DFT results

Ba2OsO6 in Fm-3m by r2SCAN shifted to the HSE06 gap => n(0) 2.39, high-frequency dielectric constant 5.73, refractive index at 589 nm 2.68, direct absorption edge (α = 1 μm⁻¹) 2.60 eV, calculated optical absorption onset relative to Eg 0.36 eV, direct absorption edge (α = 10 μm⁻¹) 2.78 eV